Calculated properties

Calculations on the reaction H2* → 2 H* on Si-terminated PtSi(011) (axes b < a < c) precovered with 6.3 Cl per nm² (1.58 nm² cell) with harmonic transition-state theory on rev-vdW-DF2 (remark: this method missed its lab check on clean surfaces' barriers; the surface itself rearranges) yield a log10 of the forward rate constant in s⁻¹ (200 °C) of 3.2, a log10 of the forward rate constant in s⁻¹ (300 °C) of 4.2, a log10 of the forward rate constant in s⁻¹ (400 °C) of 4.9, a log10 of the backward rate constant in s⁻¹ (300 °C, per site at unit coverages) of 7.9 and a log10 of the reaction probability per collision from the gas (300 °C, if the layer doesn't block it) of -6.9.
With HISS, we obtain for a regular Si-Si bond with 2 added H atoms near the Si<sub>4</sub>O<sub>5</sub>N<sub>2</sub>/Si(001) interface (in the amorphous Si<sub>4</sub>O<sub>5</sub>N<sub>2</sub>, 0.1 Å away from interface 2) (remark: one site in one model; a lower state of another sort isn't counted; not checked against measurements) a passivation reaction energy (negative if exothermic) exchanging atoms with H2 molecules (Fermi level at mid-gap of Si) of 0.52 eV.
With r2SCAN-D4//ωB97X-D3(BJ), we obtain for the gas-phase dissociative ionization e⁻ + RhCp(CO)(thf) → Rh(CO)(thf) + Cp⁺ + 2 e⁻ (thf: tetrahydrofuran) (remark: not checked against measurements) a thermochemical threshold energy at 0 K of 11.10 eV.
Calculations on a zirconium–hafnium defect pair (ZrAl–HfAl) in AlN (charge 0, spin 1, about Cs symmetry, nucleus: Al with 4 N at 1.85 to 1.89 Å, 3.23 Å from the atom with the most spin, mean of 2 alike) with HSE06 (remark: the ground state is unsure; the isotropic part lacks core polarization) yield an isotropic ²⁷Al hyperfine coupling a of 11.5 MHz and an axial ²⁷Al hyperfine coupling b (A∥ = a + 2b) of 0.79 MHz.
With r2SCAN on HSE06 geometries, we obtain for an yttrium–lanthanum defect pair (YZr–LaZr) in monoclinic ZrO<sub>2</sub> (charge -1, spin 1/2, about C1 symmetry, nucleus: Zr with 7 O at 2.02 to 2.37 Å, 2.08 Å from the atom with the most spin) (remark: this charge is never the stable one) a quadrupole coupling eQVzz/h of ⁹¹Zr of -45.5 MHz and a net spin on the atom (in its Voronoi cell) of -0.015 electrons.
Calculations on the reaction O-H* + SiCl4 + NH3 → O-SiCl3* + NH3·HCl (first ligand exchange) on α-cristobalite SiO2(101) with 4.9 single silanols per nm² (1.63 nm² cell) with rev-vdW-DF2//r2SCAN+rVV10 (remark: not checked against measurements) yield a co-adsorption energy of both molecules before reaction (negative if bound) of -1.15 eV and a reaction energy (from the separated reactants to the adsorbed products, before desorption) of -2.01 eV.
Calculations on the gas-phase protolysis Ni(CH2CHCH2)Cp + CH3CH2OH → Ni(CH2CHCH2)(CH3CH2O) + CpH with transition-state theory with Eckart tunneling on PBE0-D3(BJ)//ωB97X-D3(BJ) (remark: the same calculation in ωB97M-V missed its lab check on rates) yield a log10 of the rate constant in cm³ molecule⁻¹ s⁻¹ (100 °C, high-pressure limit) of -26.8, a log10 of the rate constant in cm³ molecule⁻¹ s⁻¹ (200 °C, high-pressure limit) of -23.4, a log10 of the rate constant in cm³ molecule⁻¹ s⁻¹ (300 °C, high-pressure limit) of -21.7 and a log10 of the rate constant in cm³ molecule⁻¹ s⁻¹ (400 °C, high-pressure limit) of -20.6.
Calculations on the aqueous cleavage of the Cd-Se bond of Cd(OH)(H2O)2-SeH (a cluster model of CdSe) by acid hydrolysis with H3O⁺ (3 further explicit waters, etchant at 1 mol/L, hydrolysis) with ωB97M-V/SMD//B3LYP-D4 (remark: this method missed its lab check; a structure keeps a stray imaginary mode; the metal has fewer neighbors than in many solids, so may react far more easily than its film; the metal may hold too few waters; ωB97M-V's barriers on metals are below measured ones) yield a gas-phase electronic part of the Gibbs energy barrier at 25 °C of 92.3 kJ/mol, a continuum solvation part of the Gibbs energy barrier at 25 °C of -40.7 kJ/mol, a zero-point part of the Gibbs energy barrier at 25 °C of -3.7 kJ/mol, a thermal enthalpy part of the Gibbs energy barrier at 25 °C of -1.3 kJ/mol and an entropic (-TΔS) part of the Gibbs energy barrier at 25 °C of 2.2 kJ/mol.